| Formula | Space group | Theory | Lowest zone-center optical phonon frequency (negative if imaginary) [cm-1] |
|---|---|---|---|
| MoVSi4 | C2/m, monoclinic | SevenNet-0 (machine-learned potential) | 101.9 |